{"formula": "Hg₄SiO₄", "sg": "I4₁/a", "xc": "DFT (r2SCAN)", "energy of formation [eV/atom]": -1.1}
{"formula": "KTiF₃", "sg": "R-3c", "xc": "r2SCAN+U", "energy of formation [eV/atom]": -3.2}